Simulation summary

When a substitutional nitrogen impurity (N_O) in amorphous InGaZnO$_4$ (O site originally coordinated by three In atoms at 2.05, 2.06 and 2.12 Å) is calculated with hybrid DFT (HSE06) (remark: a learned potential made the glass; not checked against measurements, and a related check on crystals missed; the RPA puts such levels lower in energy; one site in one model; includes a lasting rearrangement of the glass), the (+1/-1) CTL below the CBM is 0.89 eV.